DFT results

* 1T-GeS2 in P-3m1: rev-vdW-DF2 calculated density 3.81 g/cm3, formation energy with respect to competing phases 87 meV per atom; vs experiment: GeS2 (orthorhombic, Fdd2): density 2.94 g/cm³ (single crystal)
* CoCu6Ga3 in P4/mmm, (111) face: DFT-r2SCAN surface energy 1.32 J/m²